Simulation summary

RPBE on r²SCAN+rVV10 geometries run on one Rh atom on free-standing graphene with a divacancy rebuilt as three pentagons and three heptagons (remark: not checked against measurements) finished: out-of-plane migration barrier through the layer from the landing site = 3.67 eV